First-principles data

According to r2SCAN, AlB3C3 (Pnma) has an energy above the lowest-energy combination of other phases of 68 meV per atom. At the r2SCAN+rVV10 level, Ti2SiS5 (P1) shows an energy above the lowest-energy combination of other phases of 67 meV per atom, an E_coh of 5.01 eV per atom and a total DOS at the Fermi energy of 0.30 per eV per atom. At the r2SCAN+rVV10 level, Ta7OsNi12Te12 (P2/m) shows an energy above the lowest-energy combination of other phases of 44 meV per atom, an E_coh of 5.23 eV per atom and a total DOS at the Fermi energy of 0.51 per eV per atom. According to r2SCAN, epsilon-Fe2N (P-31m) has an energy above the lowest-energy combination of other phases of 108 meV per atom and a total DOS at the Fermi energy of 0.47 per eV per atom. At the r2SCAN+rVV10 level, CdAg2At4 (I-42m) (remark: with spin-orbit coupling) shows an energy above the lowest-energy combination of other phases of 50 meV per atom. According to r2SCAN+U, Sr2NiIrO6 (C2/m) has an energy above the lowest-energy combination of other phases of -37 meV per atom. According to r2SCAN, AlRuVTi (F-43m) has an energy above the lowest-energy combination of other phases of 46 meV per atom and a total DOS at the Fermi energy of 0.77 per eV per atom. At the HSE06+D3 level, CdSbAs (I212121) (remark: with spin-orbit coupling) shows an energy above the lowest-energy combination of other phases of 31 meV per atom.